Calculated properties

- CrCu$_{3}$ in Pm-3m, #221: PET-OMat-S (machine-learned potential) (remark: not the ground state) shear modulus (Hill average) 38.24 GPa, Young's modulus (Hill average) 102.5 GPa, elastic constant C11 132.7 GPa, elastic constant C12 93.56 GPa, elastic constant C44 59.78 GPa, Poisson's ratio (Hill average) 0.340
- HfNbMoS$_{6}$ in R3, #146: HSE06 (remark: not the ground state) net magnetic moment 0.33 μB/atom
- RbTaO3 in Pm-3m: r2SCAN computed smallest direct gap 2.991 eV
- Ta$_{2}$Cr$_{2}$AlC$_{3}$ in P6$_{3}$/mmc, #194, biaxially strained by +1% in the (0001) plane: PBEsol+SOC net magnetic moment 0.25 μB/atom
- ScMnPt2 in P4/mmm: LDA density of states within about 0.2 eV of the Fermi level 0.533 states/eV per atom, mean Fermi velocity 3.769 10⁵ m/s, spin polarisation near the Fermi level -73.57 %, largest spin moment on one atom 3.327 μB, orbital moment of the most magnetic element 0.054 μB
- TiRhCoCd in F-43m, #216: HSE06 Poisson's ratio (Hill average) 0.308, longitudinal speed of sound in a polycrystal 5.614 km/s, transverse speed of sound in a polycrystal 2.954 km/s, elastic Debye temperature 405.0 K
- Ag$_{2}$BrI in P4/mmm, #123, constrained to the Na$_{2}$BrI lattice: PBEsol+D3 bulk modulus 21 GPa
- beta-oxygen, P = 1 GPa: LDA net magnetic moment 1.00 μB/atom
- VPd$_{5}$As in P4/mmm, #123: HSE06 (remark: doubtful: the cell isn't fully relaxed) formation energy -0.59 eV/atom
- scandium oxide bromide in C2/m, #12, constrained to the ScOI lattice: r2SCAN+D3(BJ) (remark: doubtful) hole mass (harmonic mean over directions) 1.402 m_e
- zinc tin trioxide in I4/mcm, #140: r2SCAN mean electron effective mass 0.19 m_e
- Ti$_{3}$Ru$_{2}$In$_{3}$ in P-62m, #189: PBEsol formation energy -0.34 eV/atom
- FePt$_{2}$Zn in P4/mmm, #123, biaxially strained by +1.2% in the (001) plane: PBEsol volume 13.8 Å³/atom
- LaInS$_{2}$ in R-3m, #166, biaxially strained by +1.5% in the (0001) plane: PBEsol hole mass (harmonic mean over directions) 0.347 m_e, energy relative to the unstrained cell 2.329 meV/atom, mean in-plane stress, positive in tension 0.989 GPa
- Cd$_{4}$Hf$_{3}$SnO$_{12}$ in P-1, #2, ε_[001] = -3%, uniaxial: HSE06 computed smallest direct gap 3.796 eV, median energy of the optical transitions 9.833 eV
- barium nickel trioxide in P6$_{3}$mc, #186, biaxially strained by -1% in the (10-10) plane: HSE06 computed smallest direct gap 3.012 eV